{"compound": "Sc2TiSi", "space_group": "P4/nmm", "method": "r²SCAN", "remark": "the magnetic order is undecided", "maximum local magnetic moment [μB]": 0.67, "saturation magnetic polarisation Js [T]": 0.08, "magnitude of the spin polarisation of the Fermi-level density of states [%]": 9, "energy of the lowest non-ferromagnetic order relative to the ferromagnetic state [meV per magnetic atom]": 3}